Calculated properties

a-SiO<sub>2</sub> with an OH site density of 4.1 sites/nm², reaction O-[C4H12NSi]* + Hf(OtBu)4 → O-Hf(OtBu)3* + [C4H12NSi]OtBu (Hf(OtBu)4 = tetrakis(tert-butoxo)hafnium) at a full inhibitor layer of bis(dimethylamino)dimethylsilane (bound by SiMe2(NMe2)2 + H* → SiC4H12N* + C2H7N; 2.1 per nm²), surface cell area 1.45 nm², p = 10 Pa by transition-state theory on r2SCAN+rVV10 (remark: not checked against measurements; crowded by its periodic images; one patch of a glass that a learned potential made; the slab has a lower form; with estimated vibrations) → log10 of the forward prefactor in s⁻¹ at 250 °C, with the adsorbed state as the initial state 10.8, log10 of the rate constant from the adsorbed state in s⁻¹ at 250 °C -17.6
bare Ru(0001), reaction [C4H9S]* + Hf(OiPr)4 → OiPr* + [C4H9S]Hf(OiPr)3 (Hf(OiPr)4 = tetraisopropoxohafnium) at a full inhibitor layer of butanethiol (bound by BuSH → C4H9S* + ½ H2; 5.7 per nm²), less one molecule per cell,, 1.57 nm² cell, gas at 10 Pa by transition-state theory on r2SCAN+rVV10 (remark: not checked against measurements; a structure isn't fully relaxed; from a constrained structure, not a true saddle; with estimated vibrations) → log10 of the forward prefactor in s⁻¹ at 250 °C, with the adsorbed state as the initial state 11.4, log10 of the rate constant from the adsorbed state in s⁻¹ at 250 °C -37.7